Simulation summary

Task: estimate the G₀W₀@r²SCAN result for Al1 Ga1 In2 Se6 (Pm, no. 6).
Answer: smallest vertical quasi-particle gap at the G₀W₀ level with an r²SCAN reference 1.77 eV and energy difference between the lowest direct and fundamental quasiparticle gaps (G₀W₀, r²SCAN starting point) 0.04 eV

Q: What does G₀W₀@r²SCAN give for Ba2 O8 Si2 Sn1 (P4bm, no. 100)?
A: The smallest vertical quasi-particle gap at the G₀W₀ level with an r²SCAN reference is 5.69 eV and the energy difference between the lowest direct and fundamental quasiparticle gaps (G₀W₀, r²SCAN starting point) is 0.07 eV.

Task: estimate the G₀W₀@r²SCAN result for F6 Hg3 O2 Si1 (P-3m1, no. 164).
Answer: smallest vertical quasi-particle gap at the G₀W₀ level with an r²SCAN reference 4.00 eV and energy difference between the lowest direct and fundamental quasiparticle gaps (G₀W₀, r²SCAN starting point) 0.00 eV

Task: estimate the G₀W₀@r²SCAN result for KNO2 (Imm2).
Answer: smallest vertical quasi-particle gap at the G₀W₀ level with an r²SCAN reference 7.56 eV and energy difference between the lowest direct and fundamental quasiparticle gaps (G₀W₀, r²SCAN starting point) 0.15 eV